Compound	Case	Functional	Result
α-Al<sub>2</sub>O<sub>3</sub>	C substitutional on O (C<sub>O</sub>), q = -1, 1 unpaired spin	DFT (r2SCAN)	radial distance R of the 2 nearest Al atoms from C 1.88 Å; radial force constant k<sub>r</sub> between C and each of its 2 nearest Al neighbours 14.7 eV/Å²; distance from C to each of its 3rd to 4th closest Al neighbors 1.96 Å; C–Al bond-stretching force constant k (3rd–4th closest Al atoms) 8.4 eV/Å²
zincblende AlSb	C substitutional on Sb (C<sub>Sb</sub>), q = -1	hybrid DFT (HSE06)	radial distance R of the 4 nearest Al atoms from C 2.06 Å; radial force constant k<sub>r</sub> between C and each of its 4 nearest Al neighbours 5.5 eV/Å²